{"compound": "wurtzite aluminum nitride", "space_group": "P63mc", "system": "Ge(Al), under +2.4% of biaxial strain in the (0001) plane, 1 in 36", "method": "HSEsol", "remark": "doubtful", "total magnetization of the cell [Bohr magnetons]": 1}